## Ba2NiSi3 in No. 189, Sb dopant on a Si site (site 1 of 2), 1 in 18
PBEsol results
substitutional energy: -0.15 eV

## ordered Sr0.5Ca0.5Bi3 in No. 123, In dopant on a Bi site (next to 8 Bi and 4 Sr), 1 in 24
PBEsol results
remark: doubtful
electronic DOS in a window of about ±0.4 eV centered on the Fermi energy: 0.498 states/eV per atom

## (1 0 0)-oriented FePtNi surface in No. 5, 8.5 Å film
HSE06 results
work function: 4.70 eV

## Cd2HgSTe2 in I-4m2
r2SCAN results
bulk modulus: 46 GPa

## In5Al2Sb7 in No. 44, neutral Sb monovacancy (site 2 of 4), 28-atom cell, from the pure elements
BLYP results
remark: doubtful: it includes the strain energy of another functional's geometry
formation energy E_f: 2.07 eV

## VPd2NiGe2 in P21/m, (100) surface, 18.6 Å film
r2SCAN results
work function: 4.60 eV

## (0 1 0)-oriented CaZr5N6 surface in No. 12, 4.9 Å film
r2SCAN+SOC results
remark: doubtful: it includes the strain energy of another functional's geometry
surface energy σ: 3.41 J/m^2

## Mg5La6Ag in No. 65
HSE06 results
electronic DOS in a window of about ±0.4 eV centered on the Fermi energy: 0.847 states/eV per atom

## HfNi2Si2 in I4/mmm, (100) surface, 5.6 Å film
r2SCAN results
surface energy σ: 2.42 J/m^2

## (1 1 0)-oriented V5Cr4Ni surface in No. 123, 4.1 Å film
HSEsol results
remark: doubtful: it includes the strain energy of another functional's geometry
surface energy σ: 3.24 J/m^2

## YSc4Pd5 in P4/mmm, (110) surface, 9.4 Å film
HISS results
calculated electronic band gap: 0.00 eV

## Pd2InO4 in No. 15, Zn dopant on an In site, 1 in 4
r2SCAN results
substitutional energy: 2.29 eV